First-principles data

formula	system	method	result
exchange reaction B(CH3)3(g) + SiH2Cl2(g) → BCl(CH3)2(g) + SiH2ClCH3(g)	-	ωB97X-D3(BJ)	length of the newly formed B–Cl bond in the first product 1.78 Å; Mayer bond order of the first product's new boron–chlorine bond 1.27; Hirshfeld partial charge on the B atom of the first product 0.20 e; r_Si–C (new bond in product 2) 1.86 Å; Mayer bond order of the new Si-C bond in the second product 1.13; Hirshfeld charge on Si in the second product 0.35 e
gaseous BCl2(OEt)⁺	doublet, cation of: dichloro(ethoxy)borane	ωB97X-D3(BJ)	B–Cl interatomic distance (central atom to ligand) 1.700 Å; B–O separation 1.445 Å; chlorine–boron–chlorine angle 130 degrees; Cl–B–O valence angle 115 degrees
gaseous BCl3(PH3)	name: trichloro(phosphine)boron	ωB97X-D3(BJ)	B–Cl interatomic distance (central atom to ligand) 1.825 Å; B–P separation 1.980 Å; chlorine–boron–chlorine angle 114 degrees; Cl–B–P valence angle 104 degrees
gaseous BCl(NH2)⁻	singlet, anion of: amidochloroboron	ωB97X-D3(BJ)	B–Cl separation 1.968 Å; B–N separation 1.427 Å; Cl–B–N valence angle 103 degrees